## bare Mo(110), one impact of a neutral 25 eV Cl atom, incident along the normal, aimed at a point 0.1 Å from the highest Mo atom, on a line that passes 0.10 Å from Mo at the top and 1.47 Å from Mo 2.1 Å below the top, slab at 0 K
r2SCAN molecular dynamics results
remark: not checked against measurements; one trajectory, not a mean
kinetic energy E$_{k}$ of Cl after scattering from the surface: 4.90 eV
E$_{f}$/E$_{i}$ of the scattered Cl: 19.6 %
off-normal exit angle of the reflected Cl projectile: 20 °
deflection angle of the reflected Cl from its incoming direction: 160 °

## WS$_{2}$ monolayer, one impact of a neutral 5 eV Cl atom, incident along the normal, aimed at a point 0.1 Å from the highest W atom, on a line that passes 1.77 Å from S at the top and 1.80 Å from S at the top, slab at 0 K
r2SCAN molecular dynamics results
remark: not checked against measurements; one trajectory, not a mean
kinetic energy E$_{k}$ of Cl after scattering from the surface: 1.91 eV
E$_{f}$/E$_{i}$ of the scattered Cl: 38.2 %
off-normal exit angle of the reflected Cl projectile: 27 °
deflection angle of the reflected Cl from its incoming direction: 153 °